DFT results

r2SCAN+rVV10 predicts that F6 Sn1 Zr1 (#67) (remark: has imaginary modes; without LO-TO splitting) has a highest Γ-point phonon frequency of 559 cm⁻¹. r2SCAN meta-GGA predicts that Ag2 O4 Se1 (#70) (remark: without LO-TO splitting) has a highest Γ-point phonon frequency of 835 cm⁻¹. r2SCAN meta-GGA gives Al1 Bi1 O6 Pt1 (#163) (remark: without LO-TO splitting) a highest Γ-point phonon frequency of 639 cm⁻¹. r2SCAN+U gives Ba4 Mn1 O8 Ru1 (#65) (remark: without LO-TO splitting) a highest Γ-point phonon frequency of 684 cm⁻¹. r2SCAN meta-GGA gives Cs1 F6 Re1 (#148) (remark: without LO-TO splitting) a highest Γ-point phonon frequency of 688 cm⁻¹. r2SCAN meta-GGA predicts that Fe1 Nb2 Pd1 Sn2 (#122) (remark: without LO-TO splitting) has a highest Γ-point phonon frequency of 267 cm⁻¹. r2SCAN+rVV10 predicts that CLYC (Cs2LiYCl6) (remark: without LO-TO splitting) has a highest Γ-point phonon frequency of 290 cm⁻¹. r2SCAN meta-GGA predicts that Ca2 N2 Sr1 (#164) (remark: without LO-TO splitting) has a highest Γ-point phonon frequency of 407 cm⁻¹.